First-principles data

- Pt2Te3 (space group C2/m), Bi substituting for Pt (next to 6 Te), 1 in 12: r2SCAN+D3(BJ)-ATM density of states within about 0.4 eV of the Fermi level 0.366 states/eV per atom
- WCr$_4$Al (space group #216): vdW-DF-C09 density of states within about 0.4 eV of the Fermi level 0.673 states/eV per atom
- RuAsO$_4$ (space group #109), neutral vacancy on the Ru sublattice (VRu), 24-site supercell: PBEsol density of states within about 0.4 eV of the Fermi level 0.376 states/eV per atom
- PtAg$_3$ (space group #139), Cu on the Ag site (CuAg) (site 1 of 2), 1 out of 24: HSE06 density of states within about 0.4 eV of the Fermi level 0.222 states/eV per atom
- Sr2CaPd4Sb3 (space group P-4m2), neutral Pd vacancy (site 2 of 3), 30-atom cell: optB88-vdW density of states within about 0.4 eV of the Fermi level 0.468 states/eV per atom
- UPdGa (space group #189), Zn on the Pd site (ZnPd) (next to 6 Ga and 3 U), dopant: Zn, 16.7%: HSE06 density of states within about 0.4 eV of the Fermi level 0.382 states/eV per atom, spin polarisation near the Fermi level 11.45 %, net spin moment of the cell 14.14 μB, largest spin moment on one atom 2.085 μB
- MnBiO$_4$ (space group #65), Cd on the Mn site (CdMn), 1 out of 4: PBEsol density of states within about 0.4 eV of the Fermi level 0.235 states/eV per atom, spin polarisation near the Fermi level 15.75 %, net spin moment of the cell 8.903 μB, largest spin moment on one atom 2.692 μB
- Zr2CrZn (space group P4/mmm): PBEsol density of states within about 0.4 eV of the Fermi level 1.108 states/eV per atom
- TiVWMn (space group #216): r2SCAN-L density of states within about 0.4 eV of the Fermi level 1.146 states/eV per atom
- BaIr (space group #62): BEEF-vdW density of states within about 0.4 eV of the Fermi level 0.639 states/eV per atom
- VSi$_2$ (space group #153), Pb on the vanadium site (Pb$_{V}$), 1 out of 9: LDA density of states within about 0.4 eV of the Fermi level 0.444 states/eV per atom
- Pd$_8$Ni$_3$Pt (space group #1): r2SCAN density of states within about 0.4 eV of the Fermi level 0.956 states/eV per atom, spin polarisation near the Fermi level -43.93 %, largest spin moment on one atom 1.205 μB
- Pt$_3$CuAl$_2$ (space group #123), Zn on the Cu site (ZnCu), 1 out of 4: LDA density of states within about 0.4 eV of the Fermi level 0.311 states/eV per atom
- TiW$_4$CN$_4$ (space group #38): PBEsol density of states within about 0.4 eV of the Fermi level 0.338 states/eV per atom
- In$_3$Au$_4$Sb$_3$Bi$_2$ (space group #8), Pb on the Bi site (PbBi) (next to 4 Au and 6 Sb), 1 out of 6: r2SCAN density of states within about 0.4 eV of the Fermi level 0.355 states/eV per atom
- Ti$_4$TaN$_4$ (space group #87), neutral vacancy on the N sublattice (VN), 36-site supercell: HSE06 density of states within about 0.4 eV of the Fermi level 0.340 states/eV per atom
- Mg6CuGa2 (space group P-62m): HSE06 density of states within about 0.4 eV of the Fermi level 0.312 states/eV per atom
- Y$_2$Ga$_2$Se (space group #166), I on the Se site (ISe), 1 out of 7: HSE06 density of states within about 0.4 eV of the Fermi level 0.177 states/eV per atom
- fluorite-type PtAl$_2$ (space group #225), Sn on the Pt site (SnPt), 1 out of 16: r2SCAN density of states within about 0.4 eV of the Fermi level 0.349 states/eV per atom
- Sc$_8$As$_3$Te$_4$S (space group #166), neutral vacancy on the As sublattice (VAs), 32-site supercell: r2SCAN density of states within about 0.4 eV of the Fermi level 0.528 states/eV per atom
- HfTi$_2$Ga$_2$ (space group #127), Hg on the Ga site (HgGa), dopant: Hg, 12.5%: HSE06 (remark: doubtful: the cells may differ in a second way, such as a distortion that only some of them made, so their differences needn't come from the stated change) density of states within about 0.4 eV of the Fermi level 0.679 states/eV per atom
- V$_{11}$Ru (space group #12), Fe on the vanadium site (Fe$_{V}$) (site 3 of 5), 1 out of 22: r2SCAN density of states within about 0.4 eV of the Fermi level 1.120 states/eV per atom
- YPtAu$_2$ (space group #119), neutral interstitial Pt (Pt$_{i}$), 36-site supercell: LDA density of states within about 0.4 eV of the Fermi level 0.369 states/eV per atom
- CoPt$_6$Sn (space group #123), neutral vacancy on the Sn sublattice (VSn), 32-site supercell: r2SCAN+rVV10 density of states within about 0.4 eV of the Fermi level 0.763 states/eV per atom, net spin moment of the cell 0.000 μB, largest spin moment on one atom 2.428 μB